Crystal; Symmetry; Case; Functional; Remark; Result
Al₅P₂As₂N; R3m, #160; -; r2SCAN meta-GGA; -; volume 19.3 Å³/atom
Ga2AlAsTe3; Cm; -; r2SCAN meta-GGA; -; formation energy -0.45 eV/atom
Sn₂Ge₃C; P3m1, #156; +2.4% biaxial strain parallel to (10-10); MACE-MPA-0 (machine-learned potential); -; lowest optical phonon at the zone centre (negative if imaginary) 43.81 cm⁻¹
Hg₂AgAlS₄; I-42m, #121; -; GGA-PBEsol; without LO-TO splitting; highest zone-center phonon frequency 416 cm-1
ordered HfGeSe₀.₂₅S₀.₇₅; I4mm, #107; -; DFT-LDA; doubtful; density of states within about 0.4 eV of the Fermi level 0.122 states/eV per atom
Ta₂W₄Mo; R-3m, #166; under uniaxial strain of -0.8% in the [0001] direction; r2SCAN meta-GGA; -; volume 16.3 Å³/atom
La2PSb; P4/mmm; -; MACE-MPA-0 (machine-learned potential); -; lowest optical phonon at the zone centre (negative if imaginary) 53.61 cm⁻¹
ZrAl₂Ga; I4/mmm, #139; -; MS1; -; volume 17.6 Å³/atom